Computed values

compound  symmetry  case  theory  remark  result
monoclinic HfO2  P21/c  H_i–Sc_Hf complex, net spin 1 μB at charge -1 and 0 μB at charge -2  HISS  one charge is never the lowest (negative U); the pair isn't bound at some charges; one vibration describes it poorly; the host also self-traps holes; such values missed their lab check  0 K emission peak width (FWHM) for capture of a VBM hole by the -2 charge state 0.54 eV
α-Ge  -  Rh_Ge, net spin 0 μB at charge +1 and 1 μB at charge 0  r²SCAN  such values missed their lab check  emission FWHM at 0 K for electron capture in charge state +1 0.05 eV; 0 K emission peak width (FWHM) for capture of a VBM hole by the 0 charge state 0.05 eV
bixbyite In2O3  Ia-3  vacancy of O next to a vacancy of O, net spin 1 μB at charge +3 and 0 μB at charge +2, in a metastable form at charge +3  DD-r2SCAN  one charge is never the lowest (negative U); the pair isn't bound at some charges; the host also self-traps holes; such values missed their lab check  0 K emission peak width (FWHM) for capture of a VBM hole by the +2 charge state 0.39 eV
wurtzite ZnO  -  N_O, net spin 2 μB at charge +1 and 1 μB at charge 0  HSE  one charge is never the lowest (negative U); such values missed their lab check  emission FWHM at 0 K for electron capture in charge state +1 0.40 eV
α-quartz SiO2  P3221  V_O–P_Si complex, net spin 1 μB at charge 0 and 0 μB at charge -1, in a metastable form at charge -1  r²SCAN  such values missed their lab check  0 K emission peak width (FWHM) for capture of a VBM hole by the -1 charge state 0.65 eV
wurtzite AlN  P63mc  V_Al–Be_Al complex, net spin 1 μB at charge +1 and 0 μB at charge 0, in a metastable form at charge 0  HSE  the same atoms are lower as another defect; such values missed their lab check  emission FWHM at 0 K for electron capture in charge state +1 0.58 eV; 0 K emission peak width (FWHM) for capture of a VBM hole by the 0 charge state 0.45 eV
HfZrO4  Pc  W on Hf's site, net spin 0 μB at charge +2 and 1 μB at charge +1  DD-r2SCAN  such values missed their lab check  emission FWHM at 0 K for electron capture in charge state +2 0.53 eV
wurtzite GaN  -  Ni_Ga, net spin 3 μB at charge 0 and 2 μB at charge -1  HISS  such values missed their lab check  emission FWHM at 0 K for electron capture in charge state 0 0.49 eV; 0 K emission peak width (FWHM) for capture of a VBM hole by the -1 charge state 0.46 eV
diamond cubic Si  -  V_Si–Ge_Si complex, net spin 0 μB at charge +2 and 1 μB at charge +1  HSE  such values missed their lab check  emission FWHM at 0 K for electron capture in charge state +2 0.05 eV
4H-SiC  P63mc  Ir_Si, on the hexagonal site of Si, net spin 1 μB at charge 0 and 2 μB at charge -1  HSE  such values missed their lab check  emission FWHM at 0 K for electron capture in charge state 0 0.35 eV; 0 K emission peak width (FWHM) for capture of a VBM hole by the -1 charge state 0.35 eV
zinc-blende SiGe  F-43m  C on Si's site next to a vacancy of Si, an ordered alloy, net spin 0 μB at charge 0 and 1 μB at charge -1  r²SCAN  the same atoms are lower as another defect; the spin is unsure; such values missed their lab check  emission FWHM at 0 K for electron capture in charge state 0 0.06 eV
β-Si3N4  -  Si_N, on the N site with 3 Si neighbours at a mean 1.74 Å, net spin 1 μB at charge 0 and 0 μB at charge -1, in a metastable form at charge 0  HISS  one charge is never the lowest (negative U); such values missed their lab check  emission FWHM at 0 K for electron capture in charge state 0 0.52 eV; 0 K emission peak width (FWHM) for capture of a VBM hole by the -1 charge state 0.50 eV
α-Al2O3  -  V_Al, net spin 2 μB at charge -1 and 1 μB at charge -2, in a metastable form at charge -1  HISS  such values missed their lab check  emission FWHM at 0 K for electron capture in charge state -1 0.84 eV
beta-Ga2O3  -  Cr_Ga, on the Ga site with 4 O neighbours at a mean 1.84 Å, net spin 1 μB at charge +2 and 2 μB at charge +1, in a metastable form at charge +1  DD-r2SCAN  such values missed their lab check  emission FWHM at 0 K for electron capture in charge state +2 0.64 eV
InGaZnO4  P2/m  vacancy of Zn, with its cations ordered, net spin 1 μB at charge -1 and 0 μB at charge -2  HISS  one charge is never the lowest (negative U); such values missed their lab check  emission FWHM at 0 K for electron capture in charge state -1 0.54 eV
zircon-type HfSiO4  -  V_O, net spin 1 μB at charge +1 and 0 μB at charge 0  HSE  one charge is never the lowest (negative U); such values missed their lab check  emission FWHM at 0 K for electron capture in charge state +1 0.58 eV; 0 K emission peak width (FWHM) for capture of a VBM hole by the 0 charge state 0.59 eV